Calculated properties

* In2WN4 (Pmn2_1), spin-paired calculation: r2SCAN meta-GGA mean atomic volume 16.8 Å3/atom
* Nb3Cr2In (P-1): r2SCAN meta-GGA mean atomic volume 17.2 Å3/atom
* Bi2SbO2S2F (I4mm): r2SCAN+rVV10 magnetization M 0.00 μ_B/atom
* Be2(BO3)(NO3) (Pma2): r2SCAN meta-GGA magnetization M 0.00 μ_B/atom